Computed values

## Zn5TeSe4 (space group R3m)
r2SCAN + spin-orbit coupling results
remark: The undoped crystal's own electrons and holes change the coefficient by 10 μV/K or more up to 10¹⁸ per cm³ at 900 K, and the second set's often at heavier doping and lower temperature too. Those values hang on the gap, and on giving electrons and holes the same relaxation time. r2SCAN usually makes a gap too narrow. HSE06 gives these bands a gap of 1.17 eV
undoped carriers of each sign (600 K): 9.9e+15 per cm³
undoped carriers of each sign (900 K): 1.8e+17 per cm³

## PbSe2 (space group Pa-3)
r2SCAN + spin-orbit coupling results
remark: The undoped crystal's own electrons and holes change the coefficient by 10 μV/K or more up to 10¹⁸ per cm³ at 300 K, up to 10¹⁹ at 600 K and up to 10¹⁹ at 900 K, and the second set's often at heavier doping and lower temperature too. Those values hang on the gap, and on giving electrons and holes the same relaxation time. r2SCAN usually makes a gap too narrow. HSE06 gives these bands a gap of 0.32 eV
undoped carriers of each sign (300 K): 1.3e+17 per cm³
undoped carriers of each sign (600 K): 3e+18 per cm³
undoped carriers of each sign (900 K): 1.7e+19 per cm³

## Sr₂Bi₃ (space group #52)
HSE06 + spin-orbit coupling results
undoped carriers of each sign (300 K): 9.5e+20 per cm³
undoped carriers of each sign (600 K): 9.8e+20 per cm³
undoped carriers of each sign (900 K): 1e+21 per cm³

## Ag₂Ga₂GeO₆ (space group #12)
r2SCAN + spin-orbit coupling results
undoped carriers of each sign (900 K): 1.7e+16 per cm³

## Cd₂P₃Cl (space group #15)
r2SCAN + spin-orbit coupling results
undoped carriers of each sign (900 K): 8.3e+15 per cm³

## low-temperature monoclinic barium bismuthate (space group #14)
HSE06 + spin-orbit coupling results
undoped carriers of each sign (600 K): 2.2e+17 per cm³
undoped carriers of each sign (900 K): 2.8e+18 per cm³

## PtSe2 (space group R-3m)
r2SCAN + spin-orbit coupling results
remark: The undoped crystal's own electrons and holes change the coefficient by 10 μV/K or more up to 10¹⁹ per cm³ at 600 K and up to 10²⁰ at 900 K, and the second set's often at heavier doping and lower temperature too. Those values, of which some even have their sign reversed, hang on the gap, and on giving electrons and holes the same relaxation time. r2SCAN usually makes a gap too narrow. HSE06 gives these bands a gap of 0.76 eV
undoped carriers of each sign (300 K): 8.8e+15 per cm³
undoped carriers of each sign (600 K): 2.2e+18 per cm³
undoped carriers of each sign (900 K): 1.8e+19 per cm³

## PdPt3Se8 (space group R-3m)
r2SCAN + spin-orbit coupling results
remark: The undoped crystal's own electrons and holes change the coefficient by 10 μV/K or more up to 10²⁰ per cm³ at 300 K, up to 10²⁰ at 600 K and up to 10²¹ at 900 K, and the second set's often at heavier doping and lower temperature too. Those values, of which some even have their sign reversed, hang on the overlap, and on giving electrons and holes the same relaxation time. r2SCAN can close a real gap. HSE06 gives these bands a gap of 0.06 eV
undoped carriers of each sign (300 K): 7e+19 per cm³
undoped carriers of each sign (600 K): 1.2e+20 per cm³
undoped carriers of each sign (900 K): 2e+20 per cm³

## Ag2HgSiS4 (space group Pmn21)
HSE06 + spin-orbit coupling results
undoped carriers of each sign (900 K): 1.3e+15 per cm³

## KCuZrSe₃ (space group #63)
r2SCAN + spin-orbit coupling results
remark: The undoped crystal's own electrons and holes change the coefficient by 10 μV/K or more up to 10¹⁹ per cm³ at 600 K and up to 10¹⁹ at 900 K, and the second set's often at heavier doping and lower temperature too. Those values hang on the gap, and on giving electrons and holes the same relaxation time. r2SCAN usually makes a gap too narrow. HSE06 gives these bands a gap of 0.96 eV
undoped carriers of each sign (300 K): 3.3e+15 per cm³
undoped carriers of each sign (600 K): 1.1e+18 per cm³
undoped carriers of each sign (900 K): 1e+19 per cm³

## In2GeTe4 (space group I-4)
HSE06 + spin-orbit coupling results
undoped carriers of each sign (600 K): 1.3e+16 per cm³
undoped carriers of each sign (900 K): 6.8e+17 per cm³

## Fe2P-type Pt₂Ge
r2SCAN + spin-orbit coupling results
remark: The undoped crystal's own electrons and holes change the coefficient by 10 μV/K or more up to 10²¹ per cm³ at 300 K, up to 10²¹ at 600 K and up to 10²¹ at 900 K, and the second set's often at heavier doping and lower temperature too. Those values hang on the overlap, and on giving electrons and holes the same relaxation time. HSE06 gives these bands no gap
undoped carriers of each sign (300 K): 2.2e+21 per cm³
undoped carriers of each sign (600 K): 2.2e+21 per cm³
undoped carriers of each sign (900 K): 2.3e+21 per cm³